formula & symmetry & system & measured & method & remark & calculated band gap [eV] \\
\hline
rhombohedral silver thioaluminate & R3̄m & uniaxial [11̄00] strain of -1.2% & unstrained AgAlS2 (chalcopyrite, I-42d): band gap = 3.13 eV & r2SCAN50 & - & 5.0 \\
hexagonal V₄GaSnC₂ & P6̄m2 & - & - & HSE06 & - & 0.0 \\
hexagonal BaCdPH & P6₃mc & - & - & HISS & - & 1.9 \\
rhombohedral ordered Mg₀.₂₅Hg₀.₇₅Se₀.₂₅Te₀.₇₅ & R3m & lattice parameters set to CdHg₃SeTe₃ values & - & r2SCAN+SOC & doubtful: the gap is so narrow that the bands may be crossed or inverted & 0.1 \\